Calculated properties

Crystal, Space group, System, Functional, Remark, Result
EuIrSn2, Cmcm, "(010) surface, 16.5 Å film", HISS, -, density of states within about 0.2 eV of the Fermi level 0.331 states/eV per atom; spin polarisation near the Fermi level 3.67 %; largest spin moment on one atom 6.993 μB
Cu3Ir, "P4/nmm, No. 129", "(100)-oriented surface, 4.0 Å slab", SG4, -, density of states within about 0.2 eV of the Fermi level 0.675 states/eV per atom
IrRu5Ti6, "Immm, No. 71", "(001)-oriented surface, 19.4 Å slab", optB88-vdW, -, density of states within about 0.2 eV of the Fermi level 0.507 states/eV per atom
Ga3CuLa, "I4mm, No. 107", "(100)-oriented surface, 4.2 Å slab", r²SCAN, doubtful, density of states within about 0.2 eV of the Fermi level 0.393 states/eV per atom
AlIr3V2, "P4/mmm, No. 123", "(110)-oriented surface, 5.9 Å slab", r2SCAN+SOC, -, density of states within about 0.2 eV of the Fermi level 0.919 states/eV per atom
SrRh2Zn2, I4/mmm, "(100) surface, 8.5 Å film", r2SCAN+D3(BJ)-ATM, -, density of states within about 0.2 eV of the Fermi level 0.502 states/eV per atom
Al3PtY3Ge2, "P-62m, No. 189", "(10-10)-oriented surface, 12.0 Å slab", r2SCAN+D3(BJ)+SOC, -, density of states within about 0.2 eV of the Fermi level 0.207 states/eV per atom
PdRh, -, "thin (0001)-oriented layer, t_film ≈ 9 Å, surface ∥ parent {0001}_hex, Li replacing the outermost Pd", LDA, -, density of states within about 0.2 eV of the Fermi level 1.012 states/eV per atom